First-principles data

## GaInTe₂, two-dimensional crystal
DFT-LDA results
remark: doubtful
electron affinity: 3.94 eV

## Pb₂SSe, two-dimensional crystal
DFT (PBE) results
remark: doubtful
electron affinity: 3.17 eV

## copper(II) chloride, two-dimensional crystal, +3% uniaxial strain in its plane, at right angles to a shortest lattice vector, other dimensions held
DFT (PBE) results
remark: doubtful
electron affinity: 6.36 eV

## Zr₃Hf₂S₁₀, two-dimensional crystal, -1.2% biaxial strain in its plane
DFT (r2SCAN) results
electron affinity: 5.26 eV

## PtSnS₄, two-dimensional crystal
hybrid DFT (HSE06) results
electron affinity: 4.64 eV

## GaIn₃Se₄, two-dimensional crystal, +1% biaxial strain in its plane
DFT (PBE) results
remark: doubtful
electron affinity: 4.33 eV

## InGaSe2, sheet, +1.5% biaxial strain in its plane
rev-vdW-DF2 results
remark: doubtful
electron affinity: 4.99 eV

## ZnTeO₄, two-dimensional crystal
HSE06@PBE results
electron affinity: 5.79 eV

## BiSbS₃, two-dimensional crystal, -0.8% biaxial strain in its plane
DFT-LDA results
remark: doubtful
electron affinity: 5.37 eV

## In₂SeS, two-dimensional crystal, -1% biaxial strain in its plane
DFT (PBE) results
remark: doubtful
electron affinity: 4.59 eV

## InBiSeTe₂, two-dimensional crystal
HSE03 results
remark: doubtful
electron affinity: 4.73 eV

## V₂Te₃S, two-dimensional crystal
rSCAN results
remark: doubtful: the result may have an error that comes from the set-up or the analysis
electron affinity: 4.77 eV

## LiBr, sheet, +3.2% biaxial strain in its plane
DFT (PBEsol) results
electron affinity: 2.05 eV

## Hf2TiSnS8, sheet
DFT (PBE) results
electron affinity: 5.78 eV

## W₂Se₃Te, two-dimensional crystal, +1% biaxial strain in its plane
LDA+SOC results
remark: doubtful
electron affinity: 4.25 eV

## Sn₄Te₃Se, two-dimensional crystal
DFT (PBE) results
electron affinity: 3.45 eV

## SnBiGaSe4, sheet, on the lattice of SnBiSbSe4
DFT-LDA results
remark: doubtful
electron affinity: 5.55 eV

## MoSe2, sheet, -2% biaxial strain in its plane
LAK results
electron affinity: 3.76 eV

## ZnHgBr4, sheet
DFT (PBEsol) results
electron affinity: 4.76 eV

## ZrHf₂Se₆, two-dimensional crystal
DFT (PBEsol) results
electron affinity: 5.10 eV

## ScTeCl, two-dimensional crystal
rSCAN results
electron affinity: 4.97 eV

## PbSe, sheet
HSEsol results
electron affinity: 3.20 eV

## CdMgCl₄, two-dimensional crystal
hybrid DFT (HSE06) results
electron affinity: 3.05 eV

## germanium selenide, two-dimensional crystal, +2.25% uniaxial strain along a shortest lattice vector, other dimensions held
DFT (PBE) results
electron affinity: 3.53 eV